Calculated properties

formula & space group & system & theory & remark & electron affinity [eV] \\
\hline
trigonal HgGeSe (11$\bar{2}$0) surface & P3m1 & 5.9 Å film & HSE06 & doubtful: this k-mesh is coarse for a metal & 3.6 \\